Calculated properties

## Ti2Ta(10-11) surface [No. 191], 11.3 Å slab
rev-vdW-DF2 results
remark: doubtful: it includes the strain energy of another functional's geometry
surface formation energy: 2.28 J/m^2

## HgBr2 [No. 164], neutral Cu interstitial defect (Cu_i), 27 atoms per supercell
DFT-LDA results
remark: doubtful: the moment doesn't fit the electron count, so bands are partly filled on this k-mesh
net spin magnetic moment per cell: 0.504 μB
maximum local spin moment: 0.114 μB